Simulation summary

volume diffusion of Bi in fcc Ir
functional: RPBE
remark: the same calculation in r2SCAN missed its lab check
Bi_Ir–V_Ir pair migration barrier: 2.54 eV